With GGA-PBEsol, we obtain for a Cr2Te3(11-20) slab in R-3, rhombohedral (6.8 Å thin film) a work function of 4.91 eV. With GGA-PBE, we obtain for a PdNiGe2(010) slab in P21/m, monoclinic (7.1 Å thin film) a work function of 4.48 eV. With GGA-PBEsol, we obtain for a Co(001) slab in Fm-3m, cubic (8.7 Å thin film) a work function of 4.79 eV. Experiment gives Co (fcc, Fm-3m) a work function of 5 eV. Calculations on a 2D form of TiSbSe2Te2 in Pm, monoclinic (1L) with GGA-PBE yield a work function of 5.12 eV. Calculations on a (110)-oriented slab of AgSc (roughly 7 Å in thickness, outermost Sc sites occupied by La) with GGA-PBE yield a work function of 2.68 eV. Calculations on the (010) surface of TiAl2 in Cmmm (18.1 Å film) with r²SCAN yield a work function of 4.35 eV. Calculations on a Ru2GeSi(001) slab in P21, monoclinic (4.8 Å thin film) with GGA-PBE yield a work function of 4.64 eV. With GGA-PBE, we obtain for a (100)-oriented slab of GaSn (roughly 11 Å in thickness, outermost Sn sites occupied by Si) a work function of 4.35 eV.